Computed values

- (CH3)3CNH2 adsorbate on Rh(111): detailed balance with unit sticking on rev-vdW-DF2 (remark: this method missed its lab check on binding energies) log10 of the desorption rate constant in s⁻¹ (200 °C) 2.5, log10 of the desorption rate constant in s⁻¹ (300 °C) 5.0, log10 of the desorption rate constant in s⁻¹ (400 °C) 6.7
- Al(CH3)3 adsorbed on Mo(111): detailed balance with unit sticking on rev-vdW-DF2 (remark: this method missed its lab check on binding energies; some starts fell apart, so it may be short-lived) log10 of the desorption rate constant in s⁻¹ (200 °C) -13.4, log10 of the desorption rate constant in s⁻¹ (300 °C) -7.7, log10 of the desorption rate constant in s⁻¹ (400 °C) -3.8
- CH2CNH on Al-terminated RuAl(100): detailed balance with unit sticking on RPBE//rev-vdW-DF2 (remark: the same calculation in rev-vdW-DF2 missed its lab check on binding energies) log10 of the desorption rate constant in s⁻¹ (200 °C) 0.4, log10 of the desorption rate constant in s⁻¹ (300 °C) 3.5, log10 of the desorption rate constant in s⁻¹ (400 °C) 5.7
- SiH2Br2 adsorbed on the TiSi2 (131) facet terminated by silicon and titanium (C54 structure, a axis shortest, c axis longest): detailed balance with unit sticking on rev-vdW-DF2 (remark: this method missed its lab check on binding energies; an adsorbate has partly split; some starts fell apart, so it may be short-lived) log10 of the desorption rate constant in s⁻¹ (200 °C) -4.0, log10 of the desorption rate constant in s⁻¹ (300 °C) -0.4, log10 of the desorption rate constant in s⁻¹ (400 °C) 2.1
- adsorbed CH3I on silicon-terminated MoSi2(10-11) (hexagonal polymorph): detailed balance with unit sticking on optB88-vdW//rev-vdW-DF2 (remark: the same calculation in rev-vdW-DF2 missed its lab check on binding energies) log10 of the desorption rate constant in s⁻¹ (200 °C) 9.6, log10 of the desorption rate constant in s⁻¹ (300 °C) 10.5, log10 of the desorption rate constant in s⁻¹ (400 °C) 11.0
- Al(CH3)2Cl/Al3Sc(111) with mixed Al/Sc termination: detailed balance with unit sticking on optB88-vdW//rev-vdW-DF2 (remark: the same calculation in rev-vdW-DF2 missed its lab check on binding energies; some starts fell apart, so it may be short-lived) log10 of the desorption rate constant in s⁻¹ (200 °C) 2.3, log10 of the desorption rate constant in s⁻¹ (300 °C) 4.9, log10 of the desorption rate constant in s⁻¹ (400 °C) 6.6
- HCl/NiAl(110) with mixed Al/Ni termination: detailed balance with unit sticking on rev-vdW-DF2 (remark: this method missed its lab check on binding energies) log10 of the desorption rate constant in s⁻¹ (200 °C) 11.6, log10 of the desorption rate constant in s⁻¹ (300 °C) 11.9, log10 of the desorption rate constant in s⁻¹ (400 °C) 12.1
- H2O adsorbate on Ir(211): detailed balance with unit sticking on optB88-vdW//rev-vdW-DF2 (remark: the same calculation in rev-vdW-DF2 missed its lab check on binding energies) log10 of the desorption rate constant in s⁻¹ (200 °C) 8.0, log10 of the desorption rate constant in s⁻¹ (300 °C) 9.1, log10 of the desorption rate constant in s⁻¹ (400 °C) 9.8
- RhCl3 adsorbed on Al/Rh-terminated RhAl(110): detailed balance with unit sticking on optB88-vdW//rev-vdW-DF2 (remark: the same calculation in rev-vdW-DF2 missed its lab check on binding energies; some starts fell apart, so it may be short-lived) log10 of the desorption rate constant in s⁻¹ (200 °C) -30.3, log10 of the desorption rate constant in s⁻¹ (300 °C) -21.9, log10 of the desorption rate constant in s⁻¹ (400 °C) -16.1
- C2H6 adsorbate on Ru(10-15): detailed balance with unit sticking on r2SCAN+rVV10//rev-vdW-DF2 (remark: the same calculation in rev-vdW-DF2 missed its lab check on binding energies) log10 of the desorption rate constant in s⁻¹ (200 °C) 7.9, log10 of the desorption rate constant in s⁻¹ (300 °C) 9.0, log10 of the desorption rate constant in s⁻¹ (400 °C) 9.8
- SiH3N(C(CH3)(NCH(CH3)2))(CH(CH3)2) adsorbed on Si-terminated CoSi2(111): detailed balance with unit sticking on rev-vdW-DF2 (remark: this method missed its lab check on binding energies) log10 of the desorption rate constant in s⁻¹ (200 °C) 9.5, log10 of the desorption rate constant in s⁻¹ (300 °C) 11.1, log10 of the desorption rate constant in s⁻¹ (400 °C) 12.3
- AlH(N(CH3)2)2 adsorbed on Al-terminated γ-TiAl(110): detailed balance with unit sticking on rev-vdW-DF2 (remark: this method missed its lab check on binding energies) log10 of the desorption rate constant in s⁻¹ (200 °C) -9.9, log10 of the desorption rate constant in s⁻¹ (300 °C) -4.7, log10 of the desorption rate constant in s⁻¹ (400 °C) -1.1
- Al(CH3CH(CH2)CH3)2Cl on the Al termination of Al3Ta(110): detailed balance with unit sticking on rev-vdW-DF2 (remark: this method missed its lab check on binding energies; a pose with a barely broken bond is lower; some starts fell apart, so it may be short-lived) log10 of the desorption rate constant in s⁻¹ (200 °C) 0.5, log10 of the desorption rate constant in s⁻¹ (300 °C) 3.7, log10 of the desorption rate constant in s⁻¹ (400 °C) 5.8
- Hdmap adsorbed on Al-terminated θ-CuAl2(001), Hdmap: 1-dimethylamino-2-propanol: detailed balance with unit sticking on optB88-vdW//rev-vdW-DF2 (remark: the same calculation in rev-vdW-DF2 missed its lab check on binding energies) log10 of the desorption rate constant in s⁻¹ (200 °C) 5.1, log10 of the desorption rate constant in s⁻¹ (300 °C) 7.4, log10 of the desorption rate constant in s⁻¹ (400 °C) 9.1
- CFCOH adsorbate on Cu(111): detailed balance with unit sticking on rev-vdW-DF2 (remark: this method missed its lab check on binding energies) log10 of the desorption rate constant in s⁻¹ (200 °C) -9.9, log10 of the desorption rate constant in s⁻¹ (300 °C) -5.0, log10 of the desorption rate constant in s⁻¹ (400 °C) -1.6
- CH2CNH on Si-terminated TaSi2(10-12): detailed balance with unit sticking on rev-vdW-DF2 (remark: this method missed its lab check on binding energies) log10 of the desorption rate constant in s⁻¹ (200 °C) -6.8, log10 of the desorption rate constant in s⁻¹ (300 °C) -2.4, log10 of the desorption rate constant in s⁻¹ (400 °C) 0.7
- CH3C(CH3)O adsorbate on W(110): detailed balance with unit sticking on RPBE//rev-vdW-DF2 (remark: the same calculation in rev-vdW-DF2 missed its lab check on binding energies) log10 of the desorption rate constant in s⁻¹ (200 °C) 10.9, log10 of the desorption rate constant in s⁻¹ (300 °C) 12.1, log10 of the desorption rate constant in s⁻¹ (400 °C) 13.0
- Al(N(CH3)2)2Cl on the Al termination of Al3Ti(110): detailed balance with unit sticking on optB88-vdW//rev-vdW-DF2 (remark: the same calculation in rev-vdW-DF2 missed its lab check on binding energies) log10 of the desorption rate constant in s⁻¹ (200 °C) -9.6, log10 of the desorption rate constant in s⁻¹ (300 °C) -4.5, log10 of the desorption rate constant in s⁻¹ (400 °C) -1.0